Tl3PO4 (P63, #173) by hybrid DFT (HSE06) -> enthalpy of formation -1.6 eV atom⁻¹
Y4HfZrC6 (C2/m) by DFT-PBEsol -> enthalpy of formation -0.3 eV atom⁻¹